Calculated properties

Within PBEsol ΔSCF on r2SCAN+rVV10 geometries, an F atom (in ClF, which has no bond to the surface; bonded to Cl) of reacted ClF3 (split into ClF (with no bond to the surface), CH3F (with CH3 from the slab, with no bond to the surface) and F (on Si)) on (101) surface of α-cristobalite SiO2 with Si-CH3 groups at a coverage of 4.9 nm⁻² (areal coverage of 0.61 per square nanometer) (remark: not checked against measurements; other products may be lower; less sure, as electrons probably drifted into a level that the hole pulls down) is found to have a core-level F 1s binding-energy shift (relative to F bonded to Cl in gaseous ClF3, the mean over its unlike such atoms) of -1.20 eV. An F atom (in a molecule with no bond to the surface; bonded to H; accepting 2 H bonds from O, donating an H bond to O) of intact adsorbed HF on amorphous Al2O3 with a surface OH density of 7.2 nm⁻² (areal coverage of 0.90 per square nanometer) was studied in PBEsol ΔSCF on r2SCAN+rVV10 geometries (remark: not checked against measurements; one small patch, and a learned potential made the glass; the surface is metastable, as it has a lower form; at best metastable, as a reacted form is lower), where its core-level F 1s binding-energy shift (relative to F bonded to H in gaseous HF) equals -3.93 eV. Within RPBE ΔSCF on r2SCAN+rVV10 geometries, an F atom (in F5Mo; bonded to Mo, and to Al of the surface; F-Mo 2.20 Å, F-surface Al 1.83 Å; one of 2 alike) of reacted MoF6 (split into F5Mo (on Al and Ru) and F (on Al and Ru)) on bare RuAl(110) (coverage 1.00 per nm²) (remark: not checked against measurements; other products may be lower) is found to have a core-level F 1s binding-energy shift (relative to F bonded to Mo in gaseous MoF6, after adding the adsorbate-free surface's work function) of -3.90 eV. Within RPBE ΔSCF on r2SCAN+rVV10 geometries, an F atom (bonded to Mo; F-Mo 1.84 Å; one of 2 alike) of intact adsorbed MoF6 on Mo(110), with half a layer of O in threefold hollows (2×1) (coverage 0.89 per nm²) (remark: not checked against measurements; partly dissociated, with a bond stretched by over 18%; at best metastable, as a reacted form is lower; a bond of the surface opens) is found to have a core-level F 1s binding-energy shift (relative to F bonded to Mo in gaseous MoF6, after adding the adsorbate-free surface's work function) of -4.20 eV. An F atom (bonded to Si of the surface; F-surface Si 1.65 Å) of reacted ClF3 (split into Cl (on Si) and 3 × F (on Si)) on Si0.5Ge0.5(100)-(2×1), with one H on each dimer atom (coverage 0.82 per nm²) was studied in r2SCAN ΔSCF on r2SCAN+rVV10 geometries (remark: not checked against measurements; one random arrangement of the alloy; other products may be lower), where its core-level F 1s binding-energy shift (relative to F bonded to Cl in gaseous ClF3, the mean over its unlike such atoms) equals -2.83 eV, its initial-state part of the F 1s shift (relative to F bonded to Cl in gaseous ClF3, the mean over its unlike such atoms) equals -0.84 eV and its final-state (screening) part of the F 1s shift (relative to F bonded to Cl in gaseous ClF3, the mean over its unlike such atoms) equals -1.99 eV. Within r2SCAN ΔSCF on r2SCAN+rVV10 geometries, an F atom (bonded to Hf of the surface) of reacted ClF3 (split into ClF2 (on Hf) and F (on Hf)) on hydroxylated m-HfO2(-111) slab with 2.3 singly coordinated and 2.3 bridge-bonded OH groups per nm² of surface (areal coverage of 0.76 per square nanometer) (remark: not checked against measurements; other products may be lower) is found to have a core-level F 1s binding-energy shift (relative to F bonded to Cl in gaseous ClF3, the mean over its unlike such atoms) of -4.26 eV, an initial-state part of the F 1s shift (relative to F bonded to Cl in gaseous ClF3, the mean over its unlike such atoms) of -2.72 eV and a final-state (screening) part of the F 1s shift (relative to F bonded to Cl in gaseous ClF3, the mean over its unlike such atoms) of -1.54 eV. Within r2SCAN ΔSCF on r2SCAN+rVV10 geometries, an F atom (bonded to C; F-C 1.38 Å; one of 2 alike) of intact adsorbed hexafluorobutadiene on uncovered (0001) face of ruthenium (areal coverage of 0.99 per square nanometer) (remark: not checked against measurements) is found to have a core-level F 1s binding-energy shift (relative to F bonded to C in gaseous C4F6, 1.35 Å from its heavy neighbour, after adding the adsorbate-free surface's work function) of -3.66 eV, an initial-state part of the F 1s shift (relative to F bonded to C in gaseous C4F6, 1.35 Å from its heavy neighbour, after adding the adsorbate-free surface's work function) of -0.87 eV and a final-state (screening) part of the F 1s shift (relative to F bonded to C in gaseous C4F6, 1.35 Å from its heavy neighbour, after adding the adsorbate-free surface's work function) of -2.79 eV. Fluorine incorporated on the oxygen sublattice neighboring aluminum incorporated on the titanium sublattice (F_O–Al_Ti) in anatase (titania) (charge 0, atom: F with 1 Al at 1.91 Å, 2 Ti at 2.09 to 2.26 Å and 1 O at 2.42 Å, part of the defect) was studied in r2SCAN ΔSCF (remark: such values missed their lab check, which had only other elements), where its core-level F 1s binding-energy shift (relative to F on O's site at charge +1) equals -0.01 eV, its initial-state part of the F 1s shift (relative to F on O's site at charge +1) equals -0.23 eV and its final-state (screening) part of the F 1s shift (relative to F on O's site at charge +1) equals 0.22 eV. An interstitial fluorine atom neighboring silicon incorporated on the gallium sublattice (F_i–Si_Ga) in GaN (gallium(III) nitride) (charge 0, atom: F with 1 Si at 1.79 Å, 2 Ga at 2.02 Å and 5 N at 2.21 to 2.34 Å, part of the defect) was studied in r2SCAN ΔSCF (remark: such values missed their lab check, which had only other elements), where its core-level F 1s binding-energy shift (relative to F on N's site at charge +2) equals -2.25 eV, its initial-state part of the F 1s shift (relative to F on N's site at charge +2) equals -2.97 eV and its final-state (screening) part of the F 1s shift (relative to F on N's site at charge +2) equals 0.72 eV. Within PBEsol ΔSCF on r2SCAN+rVV10 geometries, an F atom (bonded to I, and to Cu of the surface; F-I 2.13 Å, F-surface Cu 2.12 Å; one of 2 alike) of intact adsorbed IF5 on uncovered (111) face of copper (areal coverage of 1.14 per square nanometer) (remark: not checked against measurements; partly dissociated, with a bond stretched by over 18%) is found to have a core-level F 1s binding-energy shift (relative to F bonded to I in gaseous IF5, 1.89 Å from its heavy neighbour, after adding the adsorbate-free surface's work function) of -4.58 eV. An F atom (bonded to Si; one of 2 alike) of intact adsorbed SiF2 on β-Si3N4(0001) surface with 6.0 NH2 and 6.0 NH groups per nm² (areal coverage of 0.67 per square nanometer) was studied in HSE06 ΔSCF on r2SCAN+rVV10 geometries (remark: not checked against measurements; at best metastable, as a reacted form is lower), where its core-level F 1s binding-energy shift (relative to F bonded to Si in gaseous SiF2) equals -3.94 eV. An F atom (in C2HF3O2; bonded to C; one of 3 alike) of reacted CF3COOH (inserted into a surface Si-Si bond) on dimerized Si(100) (2×1) with a monolayer of Cl, one on each dimer atom (areal coverage of 0.85 per square nanometer) was studied in HSE06 ΔSCF on r2SCAN+rVV10 geometries (remark: not checked against measurements; other products may be lower), where its core-level F 1s binding-energy shift (relative to F bonded to C in gaseous CF3COOH) equals -1.46 eV. An F atom (bonded to Ir of the surface; one of 2 alike) of reacted F2 (split into 2 × F (on Ir)) on uncovered (111) face of iridium (areal coverage of 0.98 per square nanometer) was studied in r2SCAN ΔSCF on r2SCAN+rVV10 geometries (remark: not checked against measurements; other products may be lower), where its core-level F 1s binding-energy shift (relative to F bonded to F in gaseous F2, after adding the adsorbate-free surface's work function) equals -9.46 eV, its initial-state part of the F 1s shift (relative to F bonded to F in gaseous F2, after adding the adsorbate-free surface's work function) equals -4.17 eV and its final-state (screening) part of the F 1s shift (relative to F bonded to F in gaseous F2, after adding the adsorbate-free surface's work function) equals -5.29 eV. An F atom (bonded to C; one of 3 alike) of intact adsorbed CF3COOH on bare NiSi(010), in the setting Pnma, whose b is the shortest axis (coverage 0.89 per nm²) was studied in PBEsol ΔSCF on r2SCAN+rVV10 geometries (remark: not checked against measurements; the thin slab distorts; the surface is metastable, as it has a lower form; at best metastable, as a reacted form is lower), where its core-level F 1s binding-energy shift (relative to F bonded to C in gaseous CF3COOH, after adding the adsorbate-free surface's work function) equals -2.12 eV. Within r2SCAN ΔSCF, F on C's site next to P on C's site in 4H-SiC (P63mc) (4H polytype, charge +2, on the C site with 4 Si at 1.89 Å, atom: F with 2 Si at 1.80 to 1.82 Å, part of the defect) (remark: such values missed their lab check, which had only other elements) is found to have a core-level F 1s binding-energy shift (relative to F on C's site at charge +1) of 0.41 eV, an initial-state part of the F 1s shift (relative to F on C's site at charge +1) of 0.43 eV and a final-state (screening) part of the F 1s shift (relative to F on C's site at charge +1) of -0.02 eV. An F atom (bonded to 2 Rh of the surface) of reacted ClF3 (split into Cl (on Rh) and 3 × F (on Rh)) on uncovered (111) face of rhodium (areal coverage of 1.01 per square nanometer) was studied in r2SCAN ΔSCF on r2SCAN+rVV10 geometries (remark: not checked against measurements; other products may be lower), where its core-level F 1s binding-energy shift (relative to F bonded to Cl in gaseous ClF3, the mean over its unlike such atoms, after adding the adsorbate-free surface's work function) equals -5.58 eV, its initial-state part of the F 1s shift (relative to F bonded to Cl in gaseous ClF3, the mean over its unlike such atoms, after adding the adsorbate-free surface's work function) equals -1.94 eV and its final-state (screening) part of the F 1s shift (relative to F bonded to Cl in gaseous ClF3, the mean over its unlike such atoms, after adding the adsorbate-free surface's work function) equals -3.64 eV. An F atom (bonded to Zn and In of the surface) of reacted HF (split into F (on In and Zn) and H (on O)) on bare amorphous InGaZnO4 (coverage 0.86 per nm²) was studied in HSE06 ΔSCF on r2SCAN+rVV10 geometries (remark: not checked against measurements; one small patch, and a learned potential made the glass; other products may be lower), where its core-level F 1s binding-energy shift (relative to F bonded to H in gaseous HF) equals -3.59 eV. Within PBEsol ΔSCF on r2SCAN+rVV10 geometries, an F atom (bonded to C; one of 3 alike) of intact adsorbed CF3COOH on clean (110)-oriented NiAl surface (areal coverage of 1.08 per square nanometer) (remark: not checked against measurements) is found to have a core-level F 1s binding-energy shift (relative to F bonded to C in gaseous CF3COOH, after adding the adsorbate-free surface's work function) of -2.25 eV. Within HSE06 ΔSCF on r2SCAN+rVV10 geometries, an F atom (bonded to C; one of 6 alike) of intact adsorbed hexafluoroacetylacetone (enol) on hydroxylated monoclinic ZrO2(-111) surface (4.5 bridging OH/nm²) (areal coverage of 0.75 per square nanometer) (remark: not checked against measurements; at best metastable, as a reacted form is lower; a bond of the surface opens) is found to have a core-level F 1s binding-energy shift (relative to F bonded to C in gaseous Hhfac, 1.34 Å from its heavy neighbour) of -1.69 eV. Within r2SCAN ΔSCF on r2SCAN+rVV10 geometries, an F atom (bonded to 3 Co of the surface) of reacted MoF6 (split into F5Mo (on Co) and F (on Co)) on uncovered (0001) face of cobalt (areal coverage of 1.19 per square nanometer) (remark: not checked against measurements; other products may be lower) is found to have a core-level F 1s binding-energy shift (relative to F bonded to Mo in gaseous MoF6, after adding the adsorbate-free surface's work function) of -4.46 eV, an initial-state part of the F 1s shift (relative to F bonded to Mo in gaseous MoF6, after adding the adsorbate-free surface's work function) of -1.44 eV and a final-state (screening) part of the F 1s shift (relative to F bonded to Mo in gaseous MoF6, after adding the adsorbate-free surface's work function) of -3.02 eV. Within PBEsol ΔSCF on r2SCAN+rVV10 geometries, an F atom (bonded to B, and to Ti of the surface; one of 2 alike) of intact adsorbed BF3 on clean C54 TiSi2(001) surface (areal coverage of 0.64 per square nanometer) (remark: not checked against measurements; the thin slab distorts; the surface is metastable, as it has a lower form) is found to have a core-level F 1s binding-energy shift (relative to F bonded to B in gaseous BF3, after adding the adsorbate-free surface's work function) of -4.77 eV. Within r2SCAN ΔSCF on r2SCAN+rVV10 geometries, an F atom (in C4F6; bonded to C, and to Ti of the surface; one of 2 alike) of reacted octafluorocyclobutane (split into C4F6 (on Ti) and 2 × F (on Ti)) on clean (100)-oriented TiN surface (areal coverage of 0.86 per square nanometer) (remark: not checked against measurements; other products may be lower) is found to have a core-level F 1s binding-energy shift (relative to F bonded to C in gaseous C4F8, after adding the adsorbate-free surface's work function) of -3.40 eV, an initial-state part of the F 1s shift (relative to F bonded to C in gaseous C4F8, after adding the adsorbate-free surface's work function) of -0.77 eV and a final-state (screening) part of the F 1s shift (relative to F bonded to C in gaseous C4F8, after adding the adsorbate-free surface's work function) of -2.63 eV. Antisite nitrogen on the oxygen sublattice neighboring fluorine incorporated on the oxygen sublattice (N_O–F_O) in Si2N2O (disilicon dinitride oxide) (#36) (charge 0, atom: F with 2 Si at 1.78 Å, part of the defect) was studied in r2SCAN ΔSCF (remark: such values missed their lab check, which had only other elements), where its core-level F 1s binding-energy shift (relative to F on O's site at charge +1) equals -0.69 eV, its initial-state part of the F 1s shift (relative to F on O's site at charge +1) equals -0.67 eV and its final-state (screening) part of the F 1s shift (relative to F on O's site at charge +1) equals -0.02 eV.